DFT results

gaseous ZnEt(SiMe3), name: ethyl(trimethylsilyl)zinc / binary-encounter-Bethe (BEB) theory on Hartree-Fock orbitals with an ωB97M-V threshold (remark: not checked against measurements) / electron-impact TICS at 10 eV 0.513 Å² / electron-impact TICS at 12 eV 1.25 Å² / electron-impact TICS at 15 eV 3.20 Å² / electron-impact TICS at 20 eV 8.07 Å² / electron-impact TICS at 30 eV 14.8 Å² / electron-impact TICS at 50 eV 20.0 Å²
gaseous RuCl3(OH), name: trichloro(hydroxo)ruthenium / binary-encounter-Bethe (BEB) theory on Hartree-Fock orbitals with an ωB97M-V threshold (remark: not checked against measurements; Hartree-Fock's electronic state may differ from DFT's) / electron-impact TICS at 10 eV 0.0271 Å² / electron-impact TICS at 12 eV 0.270 Å² / electron-impact TICS at 15 eV 1.42 Å² / electron-impact TICS at 20 eV 4.64 Å² / electron-impact TICS at 30 eV 9.34 Å² / electron-impact TICS at 50 eV 13.5 Å²
gaseous WO(OH)2, name: dihydroxooxotungsten / binary-encounter-Bethe (BEB) theory on Hartree-Fock orbitals with an ωB97M-V threshold (remark: not checked against measurements; Hartree-Fock's electronic state may differ from DFT's) / electron-impact TICS at 10 eV 0.383 Å² / electron-impact TICS at 12 eV 0.775 Å² / electron-impact TICS at 15 eV 1.37 Å² / electron-impact TICS at 20 eV 3.13 Å² / electron-impact TICS at 30 eV 5.90 Å² / electron-impact TICS at 50 eV 8.35 Å²
gaseous InF(NH2), name: amidofluoroindium / binary-encounter-Bethe (BEB) theory on Hartree-Fock orbitals with an ωB97M-V threshold (remark: not checked against measurements) / electron-impact TICS at 10 eV 0.115 Å² / electron-impact TICS at 12 eV 0.399 Å² / electron-impact TICS at 15 eV 0.970 Å² / electron-impact TICS at 20 eV 2.31 Å² / electron-impact TICS at 30 eV 4.29 Å² / electron-impact TICS at 50 eV 6.39 Å²
gaseous NiCpF, name: (cyclopentadienyl)fluoronickel / binary-encounter-Bethe (BEB) theory on Hartree-Fock orbitals with an ωB97M-V threshold (remark: not checked against measurements; its ionization threshold is unsure; Hartree-Fock's electronic state may differ from DFT's) / electron-impact TICS at 10 eV 0.134 Å² / electron-impact TICS at 12 eV 0.701 Å² / electron-impact TICS at 15 eV 1.49 Å² / electron-impact TICS at 20 eV 3.82 Å² / electron-impact TICS at 30 eV 7.77 Å² / electron-impact TICS at 50 eV 11.6 Å²
gaseous Mo(NtBu)2F2, name: bis(tert-butylimido)difluoromolybdenum / binary-encounter-Bethe (BEB) theory on Hartree-Fock orbitals with an ωB97M-V threshold (remark: not checked against measurements; Hartree-Fock's electronic state may differ from DFT's) / electron-impact TICS at 10 eV 0.141 Å² / electron-impact TICS at 12 eV 0.554 Å² / electron-impact TICS at 15 eV 2.09 Å² / electron-impact TICS at 20 eV 7.66 Å² / electron-impact TICS at 30 eV 17.2 Å² / electron-impact TICS at 50 eV 25.9 Å²
gaseous TiCpF3, name: (cyclopentadienyl)trifluorotitanium / binary-encounter-Bethe (BEB) theory on Hartree-Fock orbitals with an ωB97M-V threshold (remark: not checked against measurements; Hartree-Fock's electronic state may differ from DFT's) / electron-impact TICS at 10 eV 0.0107 Å² / electron-impact TICS at 12 eV 0.509 Å² / electron-impact TICS at 15 eV 1.21 Å² / electron-impact TICS at 20 eV 3.42 Å² / electron-impact TICS at 30 eV 8.15 Å² / electron-impact TICS at 50 eV 12.8 Å²
gaseous Si(iPr)4, name: tetraisopropylsilane / binary-encounter-Bethe (BEB) theory on Hartree-Fock orbitals with an ωB97M-V threshold (remark: not checked against measurements) / electron-impact TICS at 10 eV 0.440 Å² / electron-impact TICS at 12 eV 1.46 Å² / electron-impact TICS at 15 eV 4.30 Å² / electron-impact TICS at 20 eV 12.3 Å² / electron-impact TICS at 30 eV 24.3 Å² / electron-impact TICS at 50 eV 34.2 Å²